Calculated properties

interstitial As at the Σ19 (331)[1-10] symmetric tilt grain boundary in diamond-cubic Si, charge 0, one solute atom per 0.97 nm² / r2SCAN (remark: not checked against measurements) / E_seg at the most stable segregation site, relative to an interstitial site in bulk Si (negative if bound): -2.00 eV
aqueous cleavage of the Ga-O bond of Ga(OH)2(H2O)-OSn(OH)3 (a cluster model of an oxide of In, Ga, Zn or Sn, such as IGZO or ITO) by F⁻, microsolvated by 3 extra waters, 1 mol/L etchant, metal binds the entering ligand first / ωB97M-V/C-PCM//B3LYP-D4 (remark: this method missed its lab check; the change with temperature is unreliable; the metal has fewer neighbors than in many solids, so may react far more easily than its film; the metal may hold too few waters; ωB97M-V's barriers on metals are below measured ones; forms with a further bridge, which can be much lower, were left out) / log10 k (Eyring, per bond, k in s⁻¹, 80 °C, 1 M etchant): 9.4
ZrB2 (space group P6/mmm), vacancy-assisted Mo migration, occupying the Zr lattice site, associated with a missing Zr atom / optB86b-vdW on r2SCAN geometries (remark: not checked against measurements; activation energies built on it missed their lab check) / in-plane migration barrier, (001) plane: 6.43 eV / upper bound on the barrier to 3D long-range migration, Em: 8.40 eV / highest transition-state energy among the impurity hops, referenced to the ground-state impurity–vacancy complex: 6.43 eV
SrTiO3(001) (tetragonal phase, TiO2 termination, no adsorbates), etch step CF4(g) → CF2 (on 1 O) + 2 F (each on 1 Ti) (CF4 breaking its C-F bond), 1.21 nm² supercell / ωB97M-V//r2SCAN+rVV10 (remark: not checked against measurements) / adsorption energy E_ads prior to reaction, with negative values for exothermic adsorption: -0.34 eV / reaction energy from the separated reactants to the product: -2.19 eV
Ruddlesden-Popper Ca3Ti2O7, stress-free, space group Cmc21, the ideal Ruddlesden-Popper cell's axes a ≤ b, single domain at 0 K and fixed strain / r2SCAN+rVV10 with PBEsol's Born charges and ε∞ (remark: this method missed its lab check; the cell is polar, so this may be a frozen ferroelectric's response) / ΔD/(ε0 ΔE) along b between E = ±1 MV/cm: 94.3 / induced polarization along b at 1 MV/cm (stiffer sense): 6.60 μC/cm2 / stored energy density at 1 MV/cm along the b axis for the stiffer field polarity: 3.04 J/cm³ / P_ind along b at 1 MV/cm (softer field polarity): 9.92 μC/cm2 / energy storage density at 1 MV/cm along b, in the softer direction: 5.13 J/cm³
gaseous CF3COMe, name: 1,1,1-trifluoroacetone / ωB97X-D3(BJ) / longest C–F bond length: 1.347 Å
adsorbed layer of atomic nitrogen on MoSi2(110) (tetragonal phase, Mo/Si-terminated), supercell area of 1.25 nm² / harmonic free energies on RPBE//rev-vdW-DF2 (remark: not checked against measurements; rough, and ignores reactions) / equilibrium adsorbate coverage at 300 °C, p(N2) = 10 Pa: 0.8 per nm² / equilibrium adsorbate coverage at 400 °C, p(N2) = 10 Pa: 0.8 per nm²
cubic Y2O3, point defect Al_Y, site 8a, first coordination shell 6 × O, average site–O distance 2.28 Å / r2SCAN with HSE06 band edges (remark: a further charge may be stable) / upper limit of the stable charge-state range: 3 e / lowest stable charge state: 0.00 e
HfSiO4 with an amorphous structure, one He atom, deepest energy well in a single cell, centered 2.76 Å from the closest atom of the undisturbed matrix, with a closest contact of 2.76 Å between He and O / rev-vdW-DF2 on r2SCAN+rVV10 geometries (remark: not checked against measurements; a learned potential made the glass) / incorporation energy relative to the isolated gas species (negative if bound): -0.03 eV
amorphous Al2O3 with a surface OH density of 7.2 nm⁻², S atom (in F2S; bonded to 2 F, and to O of the surface) of reacted SF4 (split into F2OS (with O from the slab, with no bond to the surface), HF (with H from the slab, with no bond to the surface) and F (on Al)), surface coverage 0.90 nm⁻² / r2SCAN on r2SCAN+rVV10 geometries (remark: one small patch, and a learned potential made the glass; the surface is metastable, as it has a lower form; other products may be lower) / Bader atomic charge q(S) in the electronic ground state: 2.62 e
3C-Ag, point defect V_Ag / PBEsol (remark: this method missed its lab check) / V_rel: -5.2 Å^3 / strain derivative of the formation energy under tensile biaxial strain in the (111) plane: 43 meV/% / strain derivative of the defect formation energy under uniaxial tension along [100]: 6 meV/%
gas-phase reaction e + CoH2F → CoH2 + F⁺ + 2e / CCSD(T)//ωB97X-D3(BJ) (remark: not checked against measurements; a large triples correction; a ground state's spin is unsure; a species has a lower, rearranged form) / Eth (thermochemical, 0 K): 20.92 eV